Computed values

- Ag2MgSr6 in Immm: r2SCAN number of electrons in occupied 4d states per Ag atom 9.9, occupied Ag 4d band centre relative to EF -4.99 eV
- AuCoRb2O4 in Amm2: r2SCAN+U number of electrons in occupied 4p states per Rb atom 6.0, centroid of the occupied Rb 4p PDOS (E_VBM = 0) -9.53 eV, number of electrons in occupied 3d states per Co atom 7.0, centroid of the occupied Co 3d PDOS (E_VBM = 0) -3.04 eV, number of electrons in occupied 5d states per Au atom 8.8, centroid of the occupied Au 5d PDOS (E_VBM = 0) -3.62 eV
- AuNiSb4 in P21/c: r2SCAN number of electrons in occupied 3d states per Ni atom 8.9, occupied Ni 3d band centre relative to EF -2.47 eV, number of electrons in occupied 5d states per Au atom 9.5, occupied Au 5d band centre relative to EF -5.52 eV, number of electrons in occupied 5s states per Sb atom 1.8, occupied Sb 5s band centre relative to EF -9.45 eV
- ordered Ba0.25Sr0.75Mg in P4/mmm: r2SCAN number of electrons in occupied 5p states per Ba atom 6.0, occupied Ba 5p band centre relative to EF -14.20 eV